First-principles data

LDA predicts that MgCdZnS3 [No. 156] (-3.6% equibiaxial strain in (0001), other strain components zero) has a calculated lowest direct bandgap of 1.617 eV.
rigid-ion Morse (force field) predicts that ZnSiO3 [R3c] has an elastic constant C44 of 50.47 GPa, a Poisson's ratio (Voigt–Reuss–Hill average) of 0.326, a polycrystalline longitudinal elastic wave velocity vl of 7.384 km/s, a transverse acoustic velocity vT in polycrystalline form of 3.755 km/s and an elastic-constant Debye temperature TD of 605.6 K.
GGA-PBEsol predicts that W2AlC [No. 8] has an average volume per atom of 12.9 A^3/atom.
r²SCAN gives Cu2B2STe2Se [No. 5] a lowest optical phonon frequency at Γ (imaginary shown as negative) of 61.76 1/cm.
HSE gives HfTiSi [No. 129] an average volume per atom of 17.1 A^3/atom.
HSE predicts that BaCdOTe [No. 186] has a calculated lowest direct bandgap of 2.500 eV.
GGA-PBEsol predicts that Sr2ScTaO6 [P4/mmm] has a Hill-averaged shear modulus GH of 98.98 GPa, a Hill Young's modulus EH of 247.2 GPa, an elastic constant C11 of 281.4 GPa, an elastic constant C12 of 119.1 GPa and an elastic constant C13 of 80.10 GPa.
HSEsol gives Hf2CN [No. 51] a N(E) within ~0.2 eV of EF of 0.357 states/eV per atom.
HSE predicts that AgTl2AlF6 [No. 225] has an a-axis lattice constant of 8.592 angstrom, a mass per unit volume of 6.887 g/cm^3 and a mean nearest-neighbor separation of 2.134 angstrom.
r²SCAN predicts that SrAuCuGe2 [No. 119] (+2.25% equibiaxial strain in (001), other strain components zero) has a lowest optical phonon frequency at Γ (imaginary shown as negative) of 10.01 1/cm.
r²SCAN gives TiV2Ga3 [No. 65] ([010] axis strained by +2.4%, remaining dimensions unchanged) a lowest optical phonon frequency at Γ (imaginary shown as negative) of 166.5 1/cm.
HSE gives SrMg3O4 [No. 65] (with the lattice vectors of CaMg3O4) a calculated bandgap of 5.39 eV.
r2SCAN+SOC gives SnSiGe2 [No. 6] a N(E) within ~0.2 eV of EF of 0.019 states/eV per atom.
PET-OMat-S (machine-learned potential) gives LaNiAs [No. 194] (remark: without LO-TO splitting) a top zone-centre optical mode of 220 1/cm.
GGA-PBEsol gives MgZn5O6 [No. 157] an average volume per atom of 11.9 A^3/atom.
N12 predicts that KNa4CuO2Se [No. 123] (uniaxially strained by +3% along [001]) has a calculated lowest direct bandgap of 1.680 eV.